First-principles data

Task: estimate the band alignment (HSE06, as a correction to r2SCAN) result for the (01-12) surface of Ba2LaSbO6 [R-3].
Answer: HSE06 conduction band offset relative to InP 4.72 eV, HSE06 valence band offset (hole barrier) from InP -0.14 eV and HSE06 barrier min(Φe, Φh) for injection from InP at the most stable surface -0.14 eV

Q: What does band alignment (HSE06, as a correction to r2SCAN+rVV10) give for the (010) face of orthorhombic lanthanum scandate [Pnma, #62] (against: InP)?
A: The HSE06 conduction band offset relative to InP is 4.78 eV, the HSE06 valence band offset (hole barrier) from InP is -0.34 eV and the lowest carrier injection barrier from InP calculated with the HSE06 hybrid functional is -0.34 eV.

Task: estimate the band alignment (HSE06, as a correction to r2SCAN) result for the (110) face of Bi2WO6 (bismuth tungstate) [Aea2, #41] (atoms: as cut, against: InP).
Answer: HSE06 conduction band offset relative to InP 1.47 eV, HSE06 valence band offset (hole barrier) from InP 0.72 eV and lowest carrier injection barrier from InP calculated with the HSE06 hybrid functional 0.72 eV

Task: estimate the band alignment (HSE06, as a correction to r2SCAN) result for the (0001) face of tetradymite Bi2Te2S [R-3m, #166] (against: InP).
Answer: HSE06 conduction band offset relative to InP -0.38 eV, HSE06 valence band offset (hole barrier) from InP 0.02 eV and lowest carrier injection barrier from InP calculated with the HSE06 hybrid functional -0.38 eV